oxygen interstitial near the heterointerface of an amorphous Al2O3 film on amorphous InGa3Zn2O8, 1.2 Å into the amorphous Al2O3 from interface 2, bonded to 1 Ga + 1 O + 1 Zn at charge +2, bonded to 2 Al + 1 Zn at charge -2 | HSE06 (remark: one site in one model; the glass itself may hold the carrier; includes a wider rearrangement of the stack; not converged with the cell's size; this method missed its lab check) | thermodynamic transition level ε(0/-2) relative to the valence band maximum of amorphous InGa3Zn2O8: 2.17 eV | energy from the 0/-2 transition level up to the amorphous InGa3Zn2O8 CBM: 0.69 eV | thermodynamic transition level ε(0/-2) relative to the valence band maximum of amorphous Al2O3: 1.82 eV | energy from the 0/-2 transition level up to the amorphous Al2O3 CBM: 3.62 eV